DFT results

rev-vdW-DF2 run on NH2-terminated α-cristobalite SiO2(101) (4.9 NH2/nm²), band of the wag of NH2 bonded to Hf and Si (one mode per cell) at the reacting site after the step N-H* + Hf(NEtMe)4 → N-Hf(NEtMe)3* + HNEtMe, 1.6 nm² supercell (remark: not checked against measurements; one of several forms of this termination; the product may have lower forms) finished: infrared intensity (per cell, field normal to the surface) = 7.1 km/mol
transition-state theory on r²SCAN+rVV10 run on a single Cu adatom at a B step (with a triangular microfacet), with Ag in every second site of its edge, of Cu(111) (remark: this method missed its lab check on barriers; the adatom is metastable, as it's lower once it enters or rearranges the surface; the added element's arrangement is assumed; the prefactor is assumed, and may be tenfold off; only a scale, as the barrier is under 3 kT) finished: rate per path of descending the step by exchange (250 °C) = 1.9e+11 s⁻¹, rate per path of descending the step by exchange (400 °C) = 3.2e+11 s⁻¹
harmonic transition-state theory on rev-vdW-DF2 run on the reaction Al(CH3)* → Al* + CH3* on Rh(211) (remark: this method missed its lab check on barriers) finished: log10 of the forward rate constant in s⁻¹ (200 °C) = 8.2, log10 of the forward rate constant in s⁻¹ (300 °C) = 8.8, log10 of the forward rate constant in s⁻¹ (400 °C) = 9.3, log10 of the backward rate constant in s⁻¹ (300 °C, per site at unit coverages) = 8.8
ωB97M(2)//PBE0-D3(BJ) run on the gas-phase reaction Si(iPr)(OMe)3 → Si(OMe)3 + iPr finished: bond dissociation enthalpy at 298 K = 380.1 kJ/mol
r²SCAN+rVV10 run on C2H2 on clean TiN(100), molecularly adsorbed at 0.86 per nm² finished: work function change on adsorption = 0.65 eV
transition-state theory on optB88-vdW//r²SCAN+rVV10 run on clean (0001) facet of Ru, (cyclopentadienyl)tris(dimethylamido)hafnium adsorbed on a full inhibitor layer of bis(dimethylamino)dimethylsilane (bound by SiMe2(NMe2)2 → SiC6H17N2* + ½ H2; 1.9 per nm²), A = 1.57 nm², P = 10 Pa (remark: not checked against measurements; with estimated vibrations) finished: log10 of the equilibrium fractional coverage by the intact molecule, ignoring reactions (250 °C) = -6.9
r2SCAN run on HfO2 [P21/c], baddeleyite-type, a < b < c setting, β = 100°, [001] compression with zero transverse and shear stresses (remark: past the first instability in r2SCAN) finished: strain energy (at 20% compressive strain) = 279.6 meV/atom, strain energy (at 22% compressive strain) = 369.7 meV/atom, strain energy (at 24% compressive strain) = 487.6 meV/atom, strain energy (at 25% compressive strain) = 556.6 meV/atom, strain energy (at 25.5% compressive strain) = 592.2 meV/atom
r²SCAN-D4//ωB97X-D3(BJ) run on ionizing electron–Fe(CO)4 collision producing Fe(CO)3 + CO⁺ + 2e in the gas phase (remark: not checked against measurements; a ground state's spin is unsure) finished: thermochemical threshold energy at 0 K = 15.51 eV
a collision-limit estimate on CCSD(T)//PBE0-D3(BJ) run on gas-phase reaction HfH → Hf + H (remark: not checked against measurements; spin-orbit coupling is treated only roughly) finished: log10 of an upper bound on the high-pressure rate constant in s⁻¹ (200 °C) = -12.3, log10 of an upper bound on the high-pressure rate constant in s⁻¹ (300 °C) = -7.5, log10 of an upper bound on the high-pressure rate constant in s⁻¹ (400 °C) = -4.2
ωB97X-D3(BJ) run on gaseous BFI2⁻, doublet, anion of: fluorodiiodoborane finished: Hirshfeld charge on the B atom = -0.10 e, Hirshfeld charge on the F atom = -0.22 e, Hirshfeld charge on each I atom = -0.34 e, Hirshfeld spin population on the B atom = 0.63, Hirshfeld spin population on the F atom = 0.07, Hirshfeld spin population on each I atom = 0.15
HSE06 run on H atom in an interstitial position near the boundary between monoclinic HfO2(001) and amorphous SiO2, distance to interface 2 = 0.5 Å, in a-SiO2, CN(O) = 1 at q = +1, CN(Hf) = 2 at q = -1 (remark: one site in one model; shallow levels aren't counted) finished: stable charge with the Fermi level at the VBM of monoclinic HfO2 = 1 e, stable charge with the Fermi level at the CBM of monoclinic HfO2 = -1 e
r²SCAN molecular dynamics run on Si(111), with one H on each top Si atom, then modified (added H: 1.7 per nm²), recoil ejection of SiH from the surface, recoil: 9.896 eV to whole SiH, direction: outward normal, Si-Si bonds to surface: 3, depth of group's Si below highest atom: 1.50 Å, cell: 1.15 nm², temperature: 0 K, one trajectory finished: force pulling the SiH back (at 6.73 fs) = 3.06 eV/Å, force pulling the SiH back (at 13.92 fs) = 4.93 eV/Å, force pulling the SiH back (at 22.43 fs) = 4.93 eV/Å, force pulling the SiH back (at 33.52 fs) = 3.76 eV/Å, force pulling the SiH back (at 47.79 fs) = 1.49 eV/Å, force pulling the SiH back (at 70.28 fs) = 0.37 eV/Å